First-principles data

| formula | symmetry | functional | remark | minimum optical phonon frequency ω_min at the Γ point (imaginary modes negative) [cm-1] |
|---|---|---|---|---|
| Ag2ZnSn | #65 | HSE06 | doubtful: it relaxed to a cell whose proportions differ from the given one's by over 8% | 30.63 |
| LaCdSi2 | P-3m1 | PBEsol | - | 48.46 |